Simulation summary

When TiN(001) on HfSi(210) (FeB structure) is calculated with r2SCAN+rVV10, the separation work is 1.78 J/m², the work of adhesion Wad (at most 2γ_metal) is 1.78 J/m², the contact angle is 90 ° and the interfacial distance is 1.88 Å.

When NiGa on an InAlP2(110) substrate is calculated with r2SCAN with HSE06 band edges (remark: this method failed a lab check: a barrier's change between two contacts on one III–V crystal; this method failed a lab check: a barrier's change between two nitrides or other such compounds on Si or Ge), the n-type Schottky barrier is 1.01 eV and the p-type Schottky barrier is 1.23 eV.

When C2/c CaGa4O7(110) on Fd-3m C(100) is calculated with r2SCAN+rVV10, the minimum distance across the interface d_min is 1.40 Å.

When an In3Pt gate on a-HfO2 is calculated with r2SCAN with HSE06 band edges (remark: a learned potential made the glass; doubtful), the p-type Schottky barrier is 3.836 eV.

We ran r²SCAN on substitutional In on the Si site at the NiSi(010)/Si(001) interface (1.69×10¹⁴ cm⁻²) (remark: an idealized interface; this method failed its lab check) and found that its energy of segregation from the silicon interior to the interface is -1.09 eV, its energy of segregation to the interface from within NiSi is -0.56 eV, its partitioning energy (bulk NiSi minus bulk Si) is -0.52 eV and its ΔΦBn (doped − undoped) is 0.06 eV.

We ran r2SCAN+rVV10 on Pt(111) deposited on CdF2(110) (remark: this method failed a lab check: a work of adhesion's change between two substrates) and found that its separation work is 0.98 J/m², its work of adhesion Wad (at most 2γ_metal) is 0.98 J/m² and its contact angle is 122 °.

When a hexagonal Ti2AlC(0001)/tetragonal CuGaSe2(110) Schottky contact is calculated with r2SCAN+rVV10 with HSE06 band edges (remark: this method failed a lab check: a barrier's change between two metals on one substrate), the n-type Schottky barrier is 0.02 eV and the p-type Schottky barrier is 1.34 eV.

When a film of orthorhombic Ti9Se2(010) on cubic GeTe(100) is calculated with r2SCAN+rVV10 (remark: this method failed a lab check: work of separation), the ideal work of separation (W_sep) is 1.56 J/m².